Computed values

Compound & Symmetry & System & Functional & Remark & Formation energy [eV] \\
\hline
Hf2Nb2C3 & P-1 & neutral Nb interstitial, 35-atom cell, from the pure elements & r²SCAN & - & 6.57 \\
Sc2ZrPd & P4/mmm & neutral Pd-on-Zr antisite, 32-atom cell, from the pure elements & r²SCAN & - & -0.97 \\
ordered In0.2Ga0.8P0.4Sb0.6 & R3m, no. 160 & neutral Sb vacancy (site 1 of 3), 30-atom supercell, elemental reference states & HSE & doubtful: it includes the strain energy of another functional's geometry & 3.41 \\
Al2InMgSr & Imm2, no. 44 & neutral interstitial O atom, 25-atom supercell, elemental reference states & mBEEF & doubtful: it includes the strain energy of another functional's geometry & -4.25 \\